We ran DFT-r2SCAN on hexagonal Al3Hf2Ta2 in P6/mmm (remark: doubtful: two programs disagree under PBEsol) and found that its c-axis resistivity due to electron-phonon scattering at 300 K is 29.97 μΩ-cm and its λep is 0.506.
We ran DFT-r2SCAN on HfTa2Zr3N6 in P-6m2 (remark: doubtful) and found that its c-axis resistivity due to electron-phonon scattering at 300 K is 28.73 μΩ-cm.
We ran DFT-r2SCAN on trigonal ordered Mg1.5Zn0.5PtSi in P3m1 (remark: doubtful) and found that its c-axis resistivity due to electron-phonon scattering at 300 K is 111.0 μΩ-cm.
In the lab, Zr (P63/mmc) shows a resistivity of 41 μΩ cm (293 K, soft). We ran DFT-PBEsol on omega-Zr in P6/mmm (remark: doubtful: two programs disagree under PBEsol) and found that its c-axis resistivity due to electron-phonon scattering at 300 K is 37.02 μΩ-cm.
When hexagonal N2Sc4SeSn in P-6m2 (using the Sc4SnC2Se cell parameters) is calculated with DFT-r2SCAN (remark: doubtful), the c-axis resistivity due to electron-phonon scattering at 300 K is 615.2 μΩ-cm.
We ran DFT-r2SCAN on tetragonal In2MoTi3 in P4/mmm (remark: doubtful) and found that its c-axis resistivity due to electron-phonon scattering at 300 K is 246.9 μΩ-cm.
When trigonal C2Sc3Te2Y in P3m1 is calculated with DFT-r2SCAN (remark: doubtful), the c-axis resistivity due to electron-phonon scattering at 300 K is 233.6 μΩ-cm.
We ran DFT-PBEsol on hexagonal IrMg4PtSi2 in P-6m2 (using the Mg4IrPtAl2 cell parameters) (remark: doubtful) and found that its c-axis resistivity due to electron-phonon scattering at 300 K is 332.7 μΩ-cm.
When Ca2PdAuP2 in P-6m2 is calculated with DFT-r2SCAN (remark: doubtful), the c-axis resistivity due to electron-phonon scattering at 300 K is 5497 μΩ-cm.
We ran DFT-r2SCAN on hexagonal CuZnZr in P-6m2 (remark: doubtful) and found that its c-axis resistivity due to electron-phonon scattering at 300 K is 25.30 μΩ-cm.
We ran DFT-PBEsol on hexagonal Al3Ba2Si in P-6m2 (remark: doubtful) and found that its c-axis resistivity due to electron-phonon scattering at 300 K is 641.2 μΩ-cm.
When tetragonal LaOSn in P4/nmm is calculated with DFT-PBEsol, the c-axis resistivity due to electron-phonon scattering at 300 K is 212.8 μΩ-cm and the electron mean free path λ (300 K) is 7.021 nm.
We ran DFT-r2SCAN on tetragonal Ca2SrZn in P4mm and found that its c-axis resistivity due to electron-phonon scattering at 300 K is 19.52 μΩ-cm and its electron mean free path λ (300 K) is 8.488 nm.